DFT results

When TiTa5Pt2 (P-4m2) is calculated with r2SCAN, the formation energy is -0.52 eV per atom.
When Pd$_{4}$Te (Fdd2) is calculated with PBEsol, the formation energy is -0.21 eV per atom.
We ran r2SCAN on a 2D sheet of VSn$_{2}$S$_{6}$ (R-3) (1 layer) (remark: doubtful: it includes the strain energy of another functional's geometry) and found that its formation energy is -0.58 eV per atom.
When Ti2TaNi2Al5 (P4/mbm) is calculated with r2SCAN, the formation energy is -0.46 eV per atom.
When high-pressure uranium trioxide is calculated with N12 (remark: doubtful: it includes the strain energy of another functional's geometry), the formation energy is -2.92 eV per atom. As measured, UO3 (phase not stated) has a formation enthalpy of -3.187 eV/atom (298 K).
When K$_{2}$Na$_{2}$PbO$_{4}$ (C2/m) is calculated with PBEsol, the formation energy is -1.30 eV per atom.
When MgCd3Se4 (P-43m) is calculated with HSE06, the formation energy is -0.92 eV per atom.
When Sr2BiF2 (I4/mmm) is calculated with r2SCAN+SOC, the formation energy is -2.97 eV per atom.
When Y$_{4}$PtCu$_{3}$ (Pmm2) is calculated with r2SCAN, the formation energy is -0.55 eV per atom.
We ran r2SCAN+rVV10 on CaZrNi$_{2}$Sb$_{2}$ (R3m) (remark: doubtful: it includes the strain energy of another functional's geometry) and found that its formation energy is -0.81 eV per atom.
We ran TM on Zr$_{3}$TaSe$_{8}$ (C2/m) (remark: doubtful: it includes the strain energy of another functional's geometry) and found that its formation energy is -1.24 eV per atom.
When Ca$_{2}$SnS$_{3}$O (Pmc2$_{1}$) is calculated with PBEsol, the formation energy is -1.56 eV per atom.
When RhPt$_{5}$Pd$_{4}$ (P4/mmm) is calculated with PET-MAD-S 1.6 (machine-learned potential), the formation energy is -0.05 eV per atom.
We ran AM05 on Li$_{4}$AgCu (Amm2) (remark: doubtful: it includes the strain energy of another functional's geometry) and found that its formation energy is -0.02 eV per atom.
When Pd2Ge3 (Pnma) is calculated with vdW-DF2 (remark: doubtful: it includes the strain energy of another functional's geometry), the formation energy is -0.06 eV per atom.
We ran optB88-vdW on rosiaite (lead metaantimonate) and found that its formation energy is -1.42 eV per atom.
We ran BEEF-vdW on VNbO$_{4}$ (Cmm2) (remark: doubtful: it includes the strain energy of another functional's geometry) and found that its formation energy is -2.51 eV per atom.
When Y$_{2}$NO (R-3m) is calculated with r2SCAN+D3(BJ) (remark: doubtful: it includes the strain energy of another functional's geometry), the formation energy is -2.68 eV per atom.
When Au$_{8}$Zn$_{2}$Sn (C2/m) is calculated with r2SCAN, the formation energy is -0.10 eV per atom.
We ran PET-OMat-S (machine-learned potential) on Fe$_{6}$AlSi$_{5}$ (Immm) and found that its formation energy is -0.51 eV per atom.
When Pt8Ag (P-31m) is calculated with r2SCAN+SOC, the formation energy is 0.02 eV per atom.
When Sc2PdCu2 (I4/mmm) is calculated with PET-OMat-S (machine-learned potential), the formation energy is -0.50 eV per atom.
We ran r2SCAN+rVV10 on SrAg$_{2}$Zn (R3m) and found that its formation energy is -0.17 eV per atom.
We ran PBEsol on Ba$_{3}$NiRu$_{2}$Ir$_{3}$Sb$_{6}$ (F222) and found that its formation energy is -0.44 eV per atom.
We ran r2SCAN+SOC on MgPd$_{2}$ (Pnma) (remark: doubtful: it includes the strain energy of another functional's geometry) and found that its formation energy is -0.59 eV per atom.
We ran PBEsol on HfNbTaTiC$_{4}$ (P-1) and found that its formation energy is -0.84 eV per atom.
We ran MS-PBEl on Ba4Pd8As4BiSb3 (Amm2) (remark: doubtful: it includes the strain energy of another functional's geometry) and found that its formation energy is -0.82 eV per atom.
We ran TM on a 2D sheet of Ti$_{2}$Sn$_{3}$S$_{6}$Se$_{4}$ (C2/m) (1 layer) (remark: doubtful: it includes the strain energy of another functional's geometry) and found that its formation energy is -0.73 eV per atom.
When BaTl2W2O8 (R-3m) is calculated with r2SCAN (remark: doubtful: two programs disagree under PBEsol), the formation energy is -2.26 eV per atom.
We ran MACE-MPA-0 (machine-learned potential) on Ba$_{2}$PtPdGa$_{6}$ (R-3m) and found that its formation energy is -0.55 eV per atom.
We ran PET-MAD-S 1.6 (machine-learned potential) on Ag3AuSn2Ti2Te8 (C2) and found that its formation energy is -0.29 eV per atom.
When Ti$_{3}$FeRh$_{2}$ (P4/mmm) is calculated with OFR2 (remark: doubtful: it includes the strain energy of another functional's geometry), the formation energy is -0.64 eV per atom.